Simulation summary

Formula, Space group, System, Theory, Remark, ¹⁷⁷Hf isotropic hyperfine parameter a_iso [MHz], ¹⁷⁷Hf anisotropic hyperfine parameter b (A∥ = a + 2b) [MHz]
o-hafnium oxide, "Pca21, orthorhombic", "aluminum–fluorine complex (Al_Hf–F_O), charge -1, spin 1/2, on the O site with 3 Hf at a mean 2.10 Å, about C1 symmetry, nucleus: Hf with 7 O at 2.05 to 2.23 Å, 3.42 Å from the atom with the most spin", HSE, "hardly checked against measurements for such a metal; this charge is never the stable one; the electron may be partly the host's own; the orbital term is left out, and may be large; the isotropic part lacks core polarization", 32.6, -0.90